Computed values

[rev-vdW-DF2] H-transfer step from adsorbed CH₃C(C)CH₂ to the Ru(0001) surface, CH₃C(C)CH₂* → CH₃C(C)CH* + H* (remark: this method missed its lab check): activation energy from the adsorbed reactant = 0.34 eV